Simulation summary

## Sr4RhGe (space group C2/c, #15)
r²SCAN results
E_coh per atom: 3.13 eV/atom
D(EF): 0.29 per eV per atom
bare Sommerfeld coefficient: 4.08 mJ/(mol K²)

## SrCa2Zn (space group Immm, #71)
r²SCAN results
E_coh per atom: 1.94 eV/atom
D(EF): 0.84 per eV per atom
bare Sommerfeld coefficient: 7.92 mJ/(mol K²)
calculated density: 2.68 g/cc

## CoFeCr4S8 (space group F-43m, #216)
r²SCAN results
E_coh per atom: 4.29 eV/atom
calculated density: 3.92 g/cc

## CaAg2NpBr8 (space group P2/m, #10)
r2SCAN+rVV10 results
E_coh per atom: 3.48 eV/atom
calculated density: 5.11 g/cc

## Ba2Ni2Zn (space group C2/m)
r2SCAN+rVV10 results
E_coh per atom: 3.30 eV/atom
D(EF): 0.83 per eV per atom
bare Sommerfeld coefficient: 9.85 mJ/(mol K²)
calculated density: 5.35 g/cc

## Li4Pu3TiS8 (space group C2/m, #12)
r²SCAN results
E_coh per atom: 4.58 eV/atom
calculated density: 5.46 g/cc

## Ba2CuGa (space group Cm, #8)
r2SCAN+rVV10 results
E_coh per atom: 3.15 eV/atom
D(EF): 0.60 per eV per atom
bare Sommerfeld coefficient: 5.68 mJ/(mol K²)
calculated density: 4.54 g/cc

## Co3CrS4 (space group Cm, #8)
r²SCAN results
E_coh per atom: 4.21 eV/atom
calculated density: 4.08 g/cc